{"formula": "Mo₃S₈W", "sg": "#44", "xc": "optB86b-vdW", "hole conductivity effective mass (directional harmonic mean) [m_e]": 0.700}
{"formula": "AlB₇N₈", "sg": "#8", "case": "at 2 GPa", "xc": "r2SCAN+D3(BJ)", "calculated direct gap Eg,dir [eV]": 2.522}